Simulation summary

DFT (r2SCAN) run on InGaZnO4 in the amorphous phase, In atom (bonded to 6 O; 3.64 Å from the defect) at an O vacancy (charge +2; the missing O was bonded to 2 In and 1 Zn; nearest metals In at 1.9 Å, In at 2.3 Å, Zn at 2.4 Å, Ga at 3.4 Å and Ga at 3.5 Å) (remark: such values missed their lab check, which had only other elements; a learned potential made the glass; includes a lasting rearrangement of the glass) finished: quadrupole coupling C_Q of ¹¹⁵In = -329 MHz, field-gradient asymmetry η = 0.33